Simulation summary

| compound | space group | method | valence spin splitting [meV] | valence spin splitting coefficient α [eV Å] | conduction spin splitting [meV] | conduction spin splitting coefficient α [eV Å] |
|---|---|---|---|---|---|---|
| CsHI | Immm | r2SCAN + SOC | 0.00 | 0.00 | 0.00 | 0.00 |
| Rb2Se (rubidium selenide) | Pnma | r2SCAN + SOC | 0.00 | 0.00 | 0.00 | 0.00 |
| Cs3TlS2O8 | P-3m1 | r2SCAN + SOC | 0.00 | 0.00 | 0.00 | 0.00 |
| Y2SrSe4 | Pnma | r2SCAN + SOC | 0.00 | 0.00 | 0.00 | 0.00 |